r²SCAN on r²SCAN+rVV10 geometries run on α-cristobalite SiO2(101) with 4.9 single silanols per nm², surface O atom (bonded to H and Si, and to Hf of the adsorbate; level with the adsorbate-free surface's top heavy atom) beside the adsorbed product of the step O-HfCl3* + Me2NNH2 → O-HfCl2(NHNMe2)* + HCl (earlier: HfCl4 binds at O-H and loses Cl as HCl), coverage 0.61 per nm² (remark: the product may have lower forms) finished: ground-state partial charge on O from Bader analysis = -1.48 e, Bader charge of O with the core hole (hole charge included) = -0.89 e
r²SCAN on r²SCAN+rVV10 geometries run on hydroxylated α-Al2O3(0001), with 5.1 terminal OH and 5.1 bridging OH per nm², surface O atom (bonded to 3 Al; 2.4 Å below the adsorbate-free surface's top heavy atom) beside reacted HNMe2 (turned into C2H8N (with H from the slab, with no bond to the surface)), coverage 0.73 per nm² (remark: other products may be lower) finished: ground-state partial charge on O from Bader analysis = -1.66 e, Bader charge of O with the core hole (hole charge included) = -0.93 e